Simulation summary

| Compound | Symmetry | Functional | Energy relative to the diamond cubic phase [meV atom⁻¹] |
|---|---|---|---|
| tetragonal Ge | P4_2/mnm | Tersoff (force field) | 204.4 |